{"compound": "orthorhombic MnCoGe", "method": "DFT-r2SCAN", "remark": "doubtful: two programs disagree under PBEsol", "imaginary part of the refractive index at 589 nm": 3.400}
{"compound": "Pd2NiPtSi2", "space_group": "P21/m", "system": "4/4 superlattice", "method": "DFT-HSE06", "remark": "doubtful: the k-mesh, or the interpolation on it, may be too coarse", "density of states within about 0.4 eV of the Fermi energy [states/eV per atom]": 0.154}